Computed values

At the DFT-HSE06 level, BaSc2O4 (space group I41/amd) shows a calculated largest energy gap near the Fermi level of 4.851 eV and a calculated highest occupied to lowest unoccupied eigenvalue gap of 4.851 eV.
According to DFT-r2SCAN, a substitutional Sn impurity at the In site (next to 3 As and 1 Sb) in In₈As₇Sb (space group I-42m, No. 121) (substituted fraction x = 1/16) has a length of lattice vector a of 6.194 Å, a c of 24.66 Å, a ⟨d_NN⟩ (dopant site, 4-fold coordination) of 2.725 Å and a per-atom volume change ΔV/V_0 of 0.933 %.
According to DFT-PBEsol, KNaRu2O6 (space group C2/c) (remark: not the ground state) has a polycrystalline shear modulus in the Voigt-Reuss-Hill approximation of 9.84 GPa, a Young's modulus (Voigt–Reuss–Hill average) of 25.67 GPa, a maximum local spin moment of 0.452 Bohr magnetons, a Poisson's ratio (Voigt–Reuss–Hill average) of 0.304, a longitudinal sound velocity v_l (polycrystalline) of 3.301 km s⁻¹ and a transverse elastic wave velocity in the polycrystal of 1.751 km s⁻¹.
At the DFT-HSE06 level, a (010)-oriented surface of niobium titanium vanadium oxide Nb₂TiVO₈ (space group Imm2, No. 44) (10.0 Å thick layer) (remark: doubtful: a label or description may not fit the structure that was computed) shows a N(E) within ~0.2 eV of E_F of 0.121 states/eV per atom, a spin polarization ratio near the Fermi energy of 96.09 % and a maximum local spin moment of 2.070 Bohr magnetons.